DFT results

trigonal CaMnBeP2 (#156) | r2SCAN meta-GGA | magnetic moment 0.0 μB per atom
TiCr3B8 (R3m) | r2SCAN meta-GGA | density 5.03 g/cm³ | energy above competing phases 33 meV/atom | cohesive energy 5.90 eV/atom | states at Fermi level 0.27 per eV per atom
La2Mg3N4 (P-3m1) | r2SCAN meta-GGA | formation energy -1.0 eV per atom
rhombohedral Ni2Pd3 (#166) | DFT (PBEsol) | density 11.06 g/cm³ | energy above competing phases 55 meV/atom | states at Fermi level 1.63 per eV per atom